DFT results

SrMgAg2Zn2 in P-3m1, (10-10) surface, 11.7 Å film by BEEF-vdW (remark: doubtful: it includes the strain energy of another functional's geometry) → surface formation energy 0.84 J/m^2
ThCr2Si2-type LaCo₂P₂, (101) face, 10.6 Å film by SevenNet-0 (machine-learned potential) → surface formation energy 0.93 J/m^2
Hf2Sb in I4/mmm, (001) surface, 4.7 Å film by PET-OMat-S (machine-learned potential) → surface formation energy 1.98 J/m^2
K2NiF4-type Ca₂SiO₄, (001) face, 5.8 Å film by HISS (remark: doubtful: it includes the strain energy of another functional's geometry) → surface formation energy 0.86 J/m^2
Ba₂TeH₂ in #139, (100) face, 13.0 Å film by vdW-DF3-opt2 (remark: doubtful: it includes the strain energy of another functional's geometry) → surface formation energy 0.88 J/m^2
MgLaPd₂Ge₂ in #164, (101̄0) face, 11.2 Å film by r2SCAN+SOC → surface formation energy 1.44 J/m^2
LaPd₄Ge₂ in #136, (001) face, 5.9 Å film by DFT-r2SCAN → surface formation energy 1.37 J/m^2
AlNbO₄ in #18, (010) face, 9.9 Å film by SCAN (remark: doubtful: it includes the strain energy of another functional's geometry) → surface formation energy 1.34 J/m^2
Sc₂BiTe in #166, (112̄0) face, 6.2 Å film by DFT-r2SCAN → surface formation energy 0.87 J/m^2
CaIr₄Si₂ in #136, (001) face, 9.6 Å film by PET-OMat-S (machine-learned potential) → surface formation energy 1.92 J/m^2
BaCd in #221, (110) face, 14.7 Å film by DFT-PBEsol → surface formation energy 0.49 J/m^2
Hf₂Ni₂Au in #127, (100) face, 10.4 Å film by LDA (VWN) (remark: doubtful: it includes the strain energy of another functional's geometry) → surface formation energy 2.38 J/m^2